[Boltzmann equation in r2SCAN, with Te's mass set to 32.1] Cs3CdGaTe4 [P212121], temperature: 300, mass of: Te, mass: 32.1: mean width of the phonons, as a share of their frequency, at 300 K by the Boltzmann equation in r2SCAN, with one element's mass changed = 9.94 %
[Boltzmann equation in r2SCAN, with O's mass set to 79] vanadium oxide VO [#194], temperature: 300, mass of: O, mass: 79.0: mean width of the phonons, as a share of their frequency, at 300 K by the Boltzmann equation in r2SCAN, with one element's mass changed = 0.48 %, share of the lattice thermal conductivity that is tunnelling between modes at 300 K by the Boltzmann equation in r2SCAN, with one element's mass changed = 0.44 %, share of the heat-carrying phonons' scattering that is by four-phonon collisions at 300 K by the Boltzmann equation in r2SCAN, with one element's mass changed = 8.1 %, free path beyond which half of the heat is carried at 300 K by the Boltzmann equation in r2SCAN, with one element's mass changed = 30.4 nm